{"compound": "monoclinic Hf4CN3", "space_group": "C2/m, #12", "method": "PBE", "min. optical phonon freq. at Γ (imag. as negative) [cm⁻¹]": 117.0}
{"compound": "2H graphite (C)", "system": "two-dimensional (2D) nanosheet, layer count 2", "method": "rev-vdW-DF2", "min. optical phonon freq. at Γ (imag. as negative) [cm⁻¹]": 32.01}
{"compound": "tetragonal NiAgIn4", "space_group": "I422, #97", "method": "SevenNet-0 (machine-learned potential)", "min. optical phonon freq. at Γ (imag. as negative) [cm⁻¹]": 29.23}
{"compound": "YNbO4", "space_group": "P21", "method": "MACE-MPA-0 (machine-learned potential)", "min. optical phonon freq. at Γ (imag. as negative) [cm⁻¹]": 95.23}
{"compound": "monoclinic ordered SrHf0.5Zr0.5O3", "space_group": "P21/c, #14", "method": "MACE-MPA-0 (machine-learned potential)", "min. optical phonon freq. at Γ (imag. as negative) [cm⁻¹]": 88.81}
{"compound": "orthorhombic ordered CuIn0.5Al1.5", "space_group": "Fmm2, #42", "method": "PET-OMat-S (machine-learned potential)", "min. optical phonon freq. at Γ (imag. as negative) [cm⁻¹]": 94.91}
{"compound": "tetragonal Hf3TiCN3", "space_group": "P4mm, #99", "method": "PET-OMAD-S (machine-learned potential)", "min. optical phonon freq. at Γ (imag. as negative) [cm⁻¹]": 104.0}
{"compound": "rhombohedral ordered In0.5Ga0.5Se", "space_group": "R3m, #160", "method": "PET-OMAD-S+D3(BJ) (machine-learned potential)", "min. optical phonon freq. at Γ (imag. as negative) [cm⁻¹]": 27.75}